{"compound": "a single Fe adatom at a close-packed step of Ni(100)", "method": "transition-state theory on RPBE", "remark": "the same calculation in r2SCAN+rVV10 missed its lab check on barriers", "rate per path of hopping on the terrace (25 °C) [s⁻¹]": 2.0, "rate per path of hopping on the terrace (100 °C) [s⁻¹]": 570, "rate per path of hopping on the terrace (250 °C) [s⁻¹]": 370000, "rate per path of hopping on the terrace (400 °C) [s⁻¹]": 1.3e+07}
{"compound": "Mg monomer at a close-packed step on Rh(100)", "method": "transition-state theory on RPBE with PBEsol's prefactor", "remark": "the same calculation in r2SCAN+rVV10 missed its lab check on barriers", "rate per path of hopping on the terrace (25 °C) [s⁻¹]": 19000, "rate per path of hopping on the terrace (100 °C) [s⁻¹]": 930000, "rate per path of hopping on the terrace (250 °C) [s⁻¹]": 7.8e+07, "rate per path of hopping on the terrace (400 °C) [s⁻¹]": 9.1e+08}
{"compound": "isolated Ir adatom at the A step of stepped Au(111) (square microfacet)", "method": "transition-state theory on RPBE with r2SCAN+rVV10's prefactor", "remark": "the same calculation in r2SCAN+rVV10 missed its lab check on barriers; the adatom is metastable, as it's lower once it enters or rearranges the surface; the prefactor is assumed, and may be tenfold off", "rate per path of hopping on the terrace (25 °C) [s⁻¹]": 2.7e+08, "rate per path of hopping on the terrace (100 °C) [s⁻¹]": 1.8e+09, "rate per path of hopping on the terrace (250 °C) [s⁻¹]": 1.5e+10, "rate per path of hopping on the terrace (400 °C) [s⁻¹]": 4.9e+10}
{"compound": "Pd monomer at a close-packed step on Al(100)", "method": "transition-state theory on RPBE with r2SCAN+rVV10's prefactor", "remark": "the same calculation in r2SCAN+rVV10 missed its lab check on barriers", "rate per path of hopping on the terrace (25 °C) [s⁻¹]": 7.7e-05, "rate per path of hopping on the terrace (100 °C) [s⁻¹]": 0.17, "rate per path of hopping on the terrace (250 °C) [s⁻¹]": 1100, "rate per path of hopping on the terrace (400 °C) [s⁻¹]": 140000}
{"compound": "lone Cu adatom on stepped Zr(0001) at the B step (triangular microfacet)", "method": "transition-state theory on r2SCAN+rVV10 with PBEsol's prefactor", "remark": "this method missed its lab check on barriers; the slab's magnetism may be an artefact; only a scale, as the barrier is under 3 kT", "rate per path of hopping on the terrace (100 °C) [s⁻¹]": 1.2e+11, "rate per path of hopping on the terrace (250 °C) [s⁻¹]": 2.6e+11, "rate per path of hopping on the terrace (400 °C) [s⁻¹]": 4e+11}
{"compound": "lone Pt adatom on stepped Zn(0001) at the B step (triangular microfacet)", "method": "transition-state theory on PBEsol", "remark": "the same calculation in r2SCAN+rVV10 missed its lab check on barriers; the prefactor is assumed, and may be tenfold off; only a scale, as the barrier is under 3 kT", "rate per path of hopping on the terrace (25 °C) [s⁻¹]": 2.7e+12, "rate per path of hopping on the terrace (100 °C) [s⁻¹]": 4e+12, "rate per path of hopping on the terrace (250 °C) [s⁻¹]": 6.8e+12, "rate per path of hopping on the terrace (400 °C) [s⁻¹]": 9.8e+12}
{"compound": "Cr monomer at a close-packed step on Ir(100)", "method": "transition-state theory on RPBE with r2SCAN+rVV10's prefactor", "remark": "the same calculation in r2SCAN+rVV10 missed its lab check on barriers", "rate per path of hopping on the terrace (25 °C) [s⁻¹]": 1.4, "rate per path of hopping on the terrace (100 °C) [s⁻¹]": 460, "rate per path of hopping on the terrace (250 °C) [s⁻¹]": 330000, "rate per path of hopping on the terrace (400 °C) [s⁻¹]": 1.3e+07}
{"compound": "isolated Au adatom at the A step of stepped Pd(111) (square microfacet)", "method": "transition-state theory on r2SCAN+rVV10 with PBEsol's prefactor", "remark": "this method missed its lab check on barriers; the slab's magnetism may be an artefact; only a scale, as the barrier is under 3 kT", "rate per path of hopping on the terrace (250 °C) [s⁻¹]": 7.3e+10, "rate per path of hopping on the terrace (400 °C) [s⁻¹]": 1.4e+11}
{"compound": "a single Ti adatom at an A step (with a square microfacet) of Os(0001)", "method": "transition-state theory on RPBE with r2SCAN+rVV10's prefactor", "remark": "the same calculation in r2SCAN+rVV10 missed its lab check on barriers", "rate per path of hopping on the terrace (25 °C) [s⁻¹]": 1.6e+06, "rate per path of hopping on the terrace (100 °C) [s⁻¹]": 3e+07, "rate per path of hopping on the terrace (250 °C) [s⁻¹]": 8.8e+08, "rate per path of hopping on the terrace (400 °C) [s⁻¹]": 5.7e+09}
{"compound": "lone Au adatom on stepped Mg(0001) at the B step (triangular microfacet)", "method": "transition-state theory on r2SCAN+rVV10", "remark": "this method missed its lab check on barriers; the adatom is metastable, as it's lower once it enters or rearranges the surface; only a scale, as the barrier is under 3 kT", "rate per path of hopping on the terrace (25 °C) [s⁻¹]": 2.3e+11, "rate per path of hopping on the terrace (100 °C) [s⁻¹]": 3.3e+11, "rate per path of hopping on the terrace (250 °C) [s⁻¹]": 5.1e+11, "rate per path of hopping on the terrace (400 °C) [s⁻¹]": 6.4e+11}
{"compound": "isolated Zr adatom at the A step of stepped Co(0001) (square microfacet)", "method": "transition-state theory on r2SCAN+rVV10 with RPBE's prefactor", "remark": "this method missed its lab check on barriers; only a scale, as the barrier is under 3 kT", "rate per path of hopping on the terrace (400 °C) [s⁻¹]": 1.6e+11}
{"compound": "isolated Fe adatom at the A step of stepped Cu(111) (square microfacet)", "method": "transition-state theory on PBEsol with r2SCAN+rVV10's prefactor", "remark": "the same calculation in r2SCAN+rVV10 missed its lab check on barriers; only a scale, as the barrier is under 3 kT", "rate per path of hopping on the terrace (25 °C) [s⁻¹]": 2.4e+11, "rate per path of hopping on the terrace (100 °C) [s⁻¹]": 3.7e+11, "rate per path of hopping on the terrace (250 °C) [s⁻¹]": 6.1e+11, "rate per path of hopping on the terrace (400 °C) [s⁻¹]": 8.1e+11}
{"compound": "isolated Rh adatom at the A step of stepped Pt(111) (square microfacet)", "method": "transition-state theory on RPBE with PBEsol's prefactor", "remark": "the same calculation in r2SCAN+rVV10 missed its lab check on barriers; functionals disagree on its spin", "rate per path of hopping on the terrace (25 °C) [s⁻¹]": 1.4e+09, "rate per path of hopping on the terrace (100 °C) [s⁻¹]": 6.3e+09, "rate per path of hopping on the terrace (250 °C) [s⁻¹]": 3.5e+10, "rate per path of hopping on the terrace (400 °C) [s⁻¹]": 9e+10}
{"compound": "Sn monomer at a close-packed step on V(110)", "method": "transition-state theory on PBEsol", "remark": "the same calculation in r2SCAN+rVV10 missed its lab check on barriers", "rate per path of hopping on the terrace (25 °C) [s⁻¹]": 4.3e+10}
{"compound": "a single Co adatom at an A step (with a square microfacet) of Ru(0001)", "method": "transition-state theory on r2SCAN+rVV10 with PBEsol's prefactor", "remark": "this method missed its lab check on barriers; the slab's magnetism may be an artefact", "rate per path of hopping on the terrace (25 °C) [s⁻¹]": 2.6e+09, "rate per path of hopping on the terrace (100 °C) [s⁻¹]": 1.1e+10, "rate per path of hopping on the terrace (250 °C) [s⁻¹]": 5.7e+10, "rate per path of hopping on the terrace (400 °C) [s⁻¹]": 1.4e+11}
{"compound": "a single Au adatom at a B step (with a triangular microfacet) of Ti(0001)", "method": "transition-state theory on PBEsol", "remark": "the same calculation in r2SCAN+rVV10 missed its lab check on barriers; only a scale, as the barrier is under 3 kT", "rate per path of hopping on the terrace (100 °C) [s⁻¹]": 1.2e+11, "rate per path of hopping on the terrace (250 °C) [s⁻¹]": 2.4e+11, "rate per path of hopping on the terrace (400 °C) [s⁻¹]": 3.7e+11}
{"compound": "lone W adatom on stepped Re(0001) at the B step (triangular microfacet)", "method": "transition-state theory on r2SCAN+rVV10", "remark": "this method missed its lab check on barriers", "rate per path of hopping on the terrace (25 °C) [s⁻¹]": 950000, "rate per path of hopping on the terrace (100 °C) [s⁻¹]": 1.8e+07, "rate per path of hopping on the terrace (250 °C) [s⁻¹]": 5.1e+08, "rate per path of hopping on the terrace (400 °C) [s⁻¹]": 3.3e+09}